- Hf6ScN(20-1) slab (C2/c): r²SCAN surface energy 2.00 J/m^2
- NbHfC2 (R-3m): Eliashberg theory (on r2SCAN's linear response, with PBEsol's spin-orbit correction) clean-limit coherence length (r2SCAN, with any SOC correction) 101 nm, electron–phonon coupling constant times mean square phonon energy (r2SCAN, including any spin–orbit correction) 1277 meV², r2SCAN logarithmically averaged phonon energy ħω_log, with the spin-orbit coupling correction if any 30.8 meV
- AlAuS2 (R-3m): HSE06, with r2SCAN's spin-orbit correction calculated band gap energy E_g of the photodiode material 2.43 eV
- Cd7Rb3 (Cmmm): r²SCAN average volume per atom 34.6 Å³ per atom
- La3CS2 (C2/m): r²SCAN average volume per atom 24.3 Å³ per atom
- orthorhombic TeF6: r2SCAN+rVV10 E_form -2.22 eV atom⁻¹
- YSrF5 (C2/c): r2SCAN+rVV10 volumetric mass density 4.81 g/cm3, decomposition energy ΔE_d (compound minus competing phases) 19 meV atom⁻¹, cohesive energy (E_coh) 5.94 eV atom⁻¹
- Tc2Ge (Pnma): r²SCAN volumetric mass density 10.40 g/cm3, decomposition energy ΔE_d (compound minus competing phases) 149 meV atom⁻¹, cohesive energy (E_coh) 5.44 eV atom⁻¹, electronic density of states at the Fermi level N(E_F) 0.77 per eV per atom
- FeMnLaSi2 (I-4m2): r²SCAN E_form -0.55 eV atom⁻¹
- Bi6O8S (R-3): r2SCANh ε(0) 31.0
- Th2Rh2Hg (P4/mbm): rev-vdW-DF2 volumetric mass density 12.87 g/cm3, decomposition energy ΔE_d (compound minus competing phases) -5 meV atom⁻¹, electronic density of states at the Fermi level N(E_F) 0.63 per eV per atom
- Zn2CdMg2S5 (Cmc21), temperature: 300, grain: 20: r²SCAN largest eigenvalue of κ_lat (r2SCAN, phonon BTE, T = 300 K) 9.23 W/mK, isotope-pure κ_ph at T = 300 K, averaged over directions (BTE, r2SCAN) 7.84 W/mK, τ_4ph⁻¹/τ_tot⁻¹ for heat-carrying modes (r2SCAN-BTE, T = 300 K) 9.9 %, κ-weighted median phonon MFP (r2SCAN, BTE, 300 K) 196.5 nm, lattice contribution to the thermal conductivity along a at 300 K (Boltzmann transport, r2SCAN functional) 6.23 W/mK, κ_ph(300 K) parallel to b from the Peierls–Boltzmann equation at the r²SCAN level 7.51 W/mK
- Zr8O3N2(22-1) slab (C2/m): r²SCAN surface energy 1.82 J/m^2
- Na3Mn2SbO6 (C2/m): Boltzmann equation in r2SCAN+U (remark: without scattering by spins) κ_L,max/κ_L,min at 300 K from the r²SCAN+U phonon BTE 1.41, smallest principal value of the lattice thermal conductivity tensor at 300 K from the Boltzmann transport equation with r²SCAN+U 4.52 W/mK, orientation-averaged phonon thermal conductivity at T = 300 K from r²SCAN+U Boltzmann transport calculations 5.64 W/mK, κ_l,avg at T = 300 K and grain size d = 50 nm from r²SCAN+U 3.4 W/mK
- Hf7Sr2O16 (R-3), temperature: 300, mass of: Hf, mass: 91.2: Boltzmann equation in the hybrid HSE06, with Hf's mass set to 91.2 relative coherence contribution to the lattice thermal conductivity at 300 K (BTE, HSE06, mass of one element modified) 12.55 %, four-phonon scattering fraction for heat-carrying phonons at 300 K (BTE, HSE06, one element's mass changed) 3.9 %, MFP above which phonons carry half of the heat at 300 K (HSE06 Boltzmann transport, mass of one element altered) 35.1 nm, κ_L along a at 300 K (HSE06 BTE, one element's mass changed) 5.57 W/mK, BTE-calculated LTC along the b axis at 300 K using the HSE06 hybrid functional with one element assigned a different mass 5.57 W/mK, lattice thermal conductivity along the c axis at 300 K (BTE, HSE06) with the atomic mass of one element altered 6.52 W/mK
- Ag2GeTeS2 (Cmc21): HSE06+D3 average volume per atom 24.2 Å³ per atom
- SnPdBa (Pnma): r²SCAN transport spin polarization (negative if minority spins dominate) 0.00 %, lowest intraband plasma frequency over all polarization directions 2.33 eV, max. eigenvalue of the ω_p tensor 2.65 eV, ρλ product 42.2 10⁻¹⁶ Ω m², ρ × λ (best axis) 38.2 10⁻¹⁶ Ω m², product of bulk resistivity and mean free path along the least favourable axis 45.1 10⁻¹⁶ Ω m²
- Y3As2Te (P-3m1): r²SCAN E_form -1.79 eV atom⁻¹
- ScBiTeO6 (P-31c): AMSET without the carriers' screening of phonons (r2SCAN's bands fitted to HSE06's, with spin-orbit coupling) μ_e (AMSET, 300 K) 35 cm² V⁻¹ s⁻¹, maximum n-type power factor at 300 K (AMSET) 1.4 μW/(cm K²), n-type Seebeck coefficient S (10¹⁹ cm⁻³, 300 K, AMSET) -174 uV/K, zT_max (n-type, 300 K, assumed κ_lat) 0.04, μ_e (AMSET, 300 K, second-best axis) 38 cm² V⁻¹ s⁻¹, electron POP scattering rate at 300 K (undoped crystal) 87.2 per ps
- Sc4GeS2 (Pnma): r²SCAN average volume per atom 19.0 Å³ per atom
- Lu2PbSe4(100) slab (Pnma): r²SCAN E_vac − E_VBM 4.89 eV
- Ba2PtGe3 (P6/mmm), spin-orbit: if heavy: the Boltzmann equation for a metal (on r2SCAN's electron-phonon coupling, with PBEsol's spin-orbit correction) resistivity due to electron-phonon scattering at 300 K 92.07 micro-ohm cm, phonon-limited resistivity at 300 K along the most conductive direction (r2SCAN, with any spin-orbit correction) 74.38 micro-ohm cm, r2SCAN electrical resistivity anisotropy ratio (max/min, including any SOC correction) 2.36, electron λ_mfp (300 K, r2SCAN, any SOC correction applied) 4.5 nm, τ_Drude (300 K, r2SCAN, SOC-corrected where applicable) 10.2 fs, ρ(300 K) for 8 nm × 8 nm wire (r2SCAN, SOC-corrected where applicable) 101.0 micro-ohm cm
- Pb2Sc2Ca2O(001) slab (I4/mmm): r²SCAN surface energy 0.45 J/m^2
- PbMnRh2 (Fm-3m): r²SCAN ratio of the two largest principal plasma energies (smaller/larger) 1, total solar absorptance of a smooth, flat surface 48 %, visible light transmittance of a film 10 nm thick 30 %, plasmonic quality factor −ε_1/ε_2 at 633 nm 0.00, reflectance at 633 nm 49 %, reflectance difference between polarizations at 633 nm 0 points